Simulation summary

In the lab, Si3N4 (P31c) shows a refractive index of 2.1 (α, single crystal). In the lab, Si3N4 (amorphous) shows an electronic permittivity of 3.8. We ran r2SCAN shifted to the HSE06 gap on α-Si$_{3}$N$_{4}$ and found that its refractive index in the long-wavelength limit is 1.96, its high-frequency dielectric constant is 3.83, its n(589 nm) is 1.98, its Δn (long-wavelength limit) is 0.011, its birefringence at a wavelength of 589 nm is 0.011 and its reciprocal dispersive power is 55. When tetragonal Mo$_{2}$CeLaO$_{8}$ [I-4] is calculated with r2SCAN+U shifted to the HSE06 gap, the refractive index in the long-wavelength limit is 2.19, the high-frequency dielectric constant is 4.78, the n(589 nm) is 2.30, the Δn (long-wavelength limit) is 0.061, the birefringence at a wavelength of 589 nm is 0.047 and the E$_{onset}$ (direct absorption, α = 1/μm) is 1.85 eV. Experimentally, Gd2SiO5 (P21/c) has a refractive index of 1.85. When monoclinic Gd$_{2}$SiO$_{5}$ is calculated with r2SCAN shifted to the HSE06 gap, the refractive index in the long-wavelength limit is 1.84, the high-frequency dielectric constant is 3.39, the n(589 nm) is 1.86, the Δn (long-wavelength limit) is 0.029, the birefringence at a wavelength of 589 nm is 0.030 and the reciprocal dispersive power is 61. When triclinic InZnBr$_{3}$ [P1] is calculated with r2SCAN+rVV10 shifted to the HSE06 gap, the refractive index in the long-wavelength limit is 2.07, the high-frequency dielectric constant is 4.28, the n(589 nm) is 2.16, the Δn (long-wavelength limit) is 0.067, the birefringence at a wavelength of 589 nm is 0.080 and the reciprocal dispersive power is 16. We ran r2SCAN shifted to the HSE06 gap+SOC on rhombohedral NbRb$_{3}$PoSe$_{3}$ [R3m] and found that its refractive index in the long-wavelength limit is 2.27, its high-frequency dielectric constant is 5.13, its n(589 nm) is 2.73, its Δn (long-wavelength limit) is 0.057, its birefringence at a wavelength of 589 nm is 0.300 and its E$_{onset}$ (direct absorption, α = 1/μm) is 2.04 eV. When trigonal C$_{6}$H$_{10}$O$_{3}$ [P3$_{2}$] is calculated with r2SCAN+rVV10 shifted to the HSE06 gap, the refractive index in the long-wavelength limit is 1.57, the high-frequency dielectric constant is 2.45, the n(589 nm) is 1.58, the Δn (long-wavelength limit) is 0.049, the birefringence at a wavelength of 589 nm is 0.052 and the reciprocal dispersive power is 67. We ran r2SCAN shifted to the HSE06 gap on tetragonal PmCeO$_{2}$Te [I4mm] and found that its refractive index in the long-wavelength limit is 2.31, its high-frequency dielectric constant is 5.33, its n(589 nm) is 2.41, its Δn (long-wavelength limit) is 0.121, its birefringence at a wavelength of 589 nm is 0.137 and its E$_{onset}$ (direct absorption, α = 1/μm) is 2.81 eV. When Rb2Dy2US6 [C2/m] is calculated with r2SCAN+rVV10 shifted to the HSE06 gap, the refractive index in the long-wavelength limit is 2.05, the high-frequency dielectric constant is 4.21, the n(589 nm) is 2.12, the Δn (long-wavelength limit) is 0.145, the birefringence at a wavelength of 589 nm is 0.177 and the E$_{onset}$ (direct absorption, α = 1/μm) is 2.79 eV.